With G0W0@ωB97X-D3(BJ)//ωB97X-D3(BJ), we obtain for gaseous Co(MeCp)2 (name: bis(methylcyclopentadienyl)cobalt) (remark: not checked against measurements) an ionization energy of occupied level 25, counted from the highest, degenerate levels grouped of 14.6 eV, an ionization energy of occupied level 26, counted from the highest, degenerate levels grouped of 14.8 eV, an ionization energy of occupied level 27, counted from the highest, degenerate levels grouped of 16.6 eV, an ionization energy of occupied level 28, counted from the highest, degenerate levels grouped of 17.5 eV, an ionization energy of occupied level 29, counted from the highest, degenerate levels grouped of 17.8 eV and an ionization energy of occupied level 30, counted from the highest, degenerate levels grouped of 21.1 eV.

With G0W0@ωB97X-D3(BJ)//ωB97X-D3(BJ), we obtain for gaseous WF5(NiPr2) (name: (diisopropylamido)pentafluorotungsten) (remark: not checked against measurements) an ionization energy of occupied level 25, counted from the highest, degenerate levels grouped of 19.3 eV, an ionization energy of occupied level 26, counted from the highest, degenerate levels grouped of 20.7 eV, an ionization energy of occupied level 27, counted from the highest, degenerate levels grouped of 23.0 eV, an ionization energy of occupied level 28, counted from the highest, degenerate levels grouped of 24.1 eV, an ionization energy of occupied level 29, counted from the highest, degenerate levels grouped of 25.8 eV and an ionization energy of occupied level 30, counted from the highest, degenerate levels grouped of 28.7 eV.

With G0W0@ωB97X-D3(BJ)//ωB97X-D3(BJ), we obtain for gaseous PGMEA (name: 1-methoxy-2-propyl acetate) (remark: not checked against measurements) an ionization energy of occupied level 25, counted from the highest, degenerate levels grouped of 32.0 eV and an ionization energy of occupied level 26, counted from the highest, degenerate levels grouped of 33.7 eV.

Calculations on gaseous Cu(Me-amd)2 (name: bis(N,N'-dimethylacetamidinato)copper) with G0W0@ωB97X-D3(BJ)//ωB97X-D3(BJ) (remark: not checked against measurements) yield an ionization energy of occupied level 25, counted from the highest, degenerate levels grouped of 13.8 eV, an ionization energy of occupied level 26, counted from the highest, degenerate levels grouped of 14.1 eV, an ionization energy of occupied level 27, counted from the highest, degenerate levels grouped of 14.4 eV, an ionization energy of occupied level 28, counted from the highest, degenerate levels grouped of 14.4 eV, an ionization energy of occupied level 29, counted from the highest, degenerate levels grouped of 15.3 eV and an ionization energy of occupied level 30, counted from the highest, degenerate levels grouped of 15.3 eV.

With G0W0@ωB97X-D3(BJ)//ωB97X-D3(BJ), we obtain for gaseous MoCp2(OMe) (name: bis(cyclopentadienyl)(methoxo)molybdenum) (remark: not checked against measurements) an ionization energy of occupied level 25, counted from the highest, degenerate levels grouped of 26.9 eV and an ionization energy of occupied level 26, counted from the highest, degenerate levels grouped of 28.7 eV.

With G0W0@ωB97X-D3(BJ)//ωB97X-D3(BJ), we obtain for gaseous Ge(dmamp) (name: (1-dimethylamino-2-methyl-2-propoxo)germanium) (remark: not checked against measurements) an ionization energy of occupied level 25, counted from the highest, degenerate levels grouped of 24.6 eV, an ionization energy of occupied level 26, counted from the highest, degenerate levels grouped of 29.1 eV, an ionization energy of occupied level 27, counted from the highest, degenerate levels grouped of 29.1 eV and an ionization energy of occupied level 28, counted from the highest, degenerate levels grouped of 30.0 eV.

With G0W0@ωB97X-D3(BJ)//ωB97X-D3(BJ), we obtain for gaseous CoCp(C2Me2) (name: (2-butyne)(cyclopentadienyl)cobalt) (remark: not checked against measurements; a ground state's spin is unsure) an ionization energy of occupied level 25, counted from the highest, degenerate levels grouped of 14.8 eV, an ionization energy of occupied level 26, counted from the highest, degenerate levels grouped of 14.9 eV, an ionization energy of occupied level 27, counted from the highest, degenerate levels grouped of 16.2 eV, an ionization energy of occupied level 28, counted from the highest, degenerate levels grouped of 17.2 eV, an ionization energy of occupied level 29, counted from the highest, degenerate levels grouped of 17.6 eV and an ionization energy of occupied level 30, counted from the highest, degenerate levels grouped of 22.0 eV.

Calculations on gaseous Ni(EtCp)2 (name: bis(ethylcyclopentadienyl)nickel) with G0W0@ωB97X-D3(BJ)//ωB97X-D3(BJ) (remark: not checked against measurements) yield an ionization energy of occupied level 25, counted from the highest, degenerate levels grouped of 14.4 eV, an ionization energy of occupied level 26, counted from the highest, degenerate levels grouped of 15.4 eV, an ionization energy of occupied level 27, counted from the highest, degenerate levels grouped of 15.4 eV, an ionization energy of occupied level 28, counted from the highest, degenerate levels grouped of 16.5 eV, an ionization energy of occupied level 29, counted from the highest, degenerate levels grouped of 16.6 eV and an ionization energy of occupied level 30, counted from the highest, degenerate levels grouped of 17.5 eV.

With G0W0@ωB97X-D3(BJ)//ωB97X-D3(BJ), we obtain for gaseous RuF3Cl (name: chlorotrifluororuthenium) (remark: not checked against measurements; a ground state's spin is unsure) an ionization energy of occupied level 25, counted from the highest, degenerate levels grouped of 36.6 eV.